R-3m AgScO2(0001) on Cmc21 BaMgF4(010) by r²SCAN+rVV10 → W$_{sep}$ 0.894 J/m2, shortest interatomic distance across the interface 2.36 Å, interface dipole -1.08 eV
MAX-phase V$_{2}$GaC(10$\bar{1}$0) with a bct In(101) overlayer, lattice match 3 by r²SCAN+rVV10 → W$_{sep}$ 1.57 J/m2, shortest interatomic distance across the interface 2.41 Å, contact potential across the interface -0.387 eV
tetragonal Ba$_{2}$ZnN$_{2}$(001) with a cubic Si(100) overlayer by r²SCAN+rVV10 → W$_{sep}$ 0.915 J/m2, shortest interatomic distance across the interface 3.44 Å, interface dipole 2.86 eV
Fm-3m Al(110) on I4/mmm La2O2Te(103) by r²SCAN+rVV10 (remark: this method failed a lab check: work of separation) → W$_{sep}$ 0.918 J/m2
tetragonal BaTiO$_{3}$(100) with a bct In(101) overlayer by r²SCAN+rVV10 (remark: this method failed a lab check: work of separation) → W$_{sep}$ 0.754 J/m2
cubic BaF$_{2}$(110) with an orthorhombic perovskite YScO$_{3}$(100) overlayer by r²SCAN+rVV10 → W$_{sep}$ 0.954 J/m2, shortest interatomic distance across the interface 2.17 Å, interface dipole 2.02 eV
trigonal CaMg$_{2}$N$_{2}$(0001) with a cubic PdCu$_{3}$(111) overlayer by r²SCAN+rVV10 (remark: this method failed a lab check: work of separation) → W$_{sep}$ 1.41 J/m2
NaCl-type LiI(100) with a hexagonal TaS$_{2}$(0001) overlayer by r²SCAN+rVV10 (remark: this method failed a lab check: work of separation) → W$_{sep}$ 0.232 J/m2
fcc Cu(100) with a tetragonal ZrSiS(001) overlayer, lattice match 2 by r²SCAN+rVV10 → W$_{sep}$ 1.46 J/m2, shortest interatomic distance across the interface 2.20 Å, contact potential across the interface 0.259 eV
cubic GeTe(110) with a tetragonal SrO$_{2}$(001) overlayer by r²SCAN+rVV10 → W$_{sep}$ 0.352 J/m2, shortest interatomic distance across the interface 2.89 Å, interface dipole -0.360 eV
Ta(110) coating on N-terminated ε-Fe2N-type Ta$_{2}$N($\bar{1}$2$\bar{1}$1) by r²SCAN+rVV10 → W$_{sep}$ 4.62 J/m2, work of adhesion (lesser of the work of separation and twice the metal surface energy) 4.62 J/m2, contact angle 52.1 degrees, interface spacing 1.24 Å
orthorhombic Sr$_{2}$Ta$_{2}$O$_{7}$(010) with a cubic GaP(110) overlayer by r²SCAN+rVV10 → W$_{sep}$ 0.920 J/m2, shortest interatomic distance across the interface 2.06 Å, interface dipole 1.55 eV
o-Zr$_{3}$N$_{4}$(100) with a rutile-type IrO$_{2}$(100) overlayer by r²SCAN+rVV10 (remark: this method failed a lab check: work of separation) → W$_{sep}$ 2.97 J/m2
hexagonal Si$_{3}$N$_{4}$(10$\bar{1}$0) with an orthorhombic Au$_{2}$O$_{3}$(110) overlayer by r²SCAN+rVV10 → W$_{sep}$ 3.25 J/m2, shortest interatomic distance across the interface 1.32 Å, interface dipole -0.654 eV
Pm-3m Ca3SnO(110) on I4/mcm SrS2(112) by r²SCAN+rVV10 → W$_{sep}$ 1.63 J/m2, shortest interatomic distance across the interface 2.59 Å, interface dipole -0.710 eV
Im-3m Li(100) on Fm-3m InTe(100) by r²SCAN+rVV10 → W$_{sep}$ 1.24 J/m2, shortest interatomic distance across the interface 2.70 Å, contact potential across the interface -1.40 eV